{"formula": "Ga2Sb", "sg": "#194", "case": "+2.4% strain along [0001], no Poisson relaxation", "xc": "PET-OMAD-S (machine-learned potential)", "remark": "without LO-TO splitting", "top zone-centre optical mode [1/cm]": 128}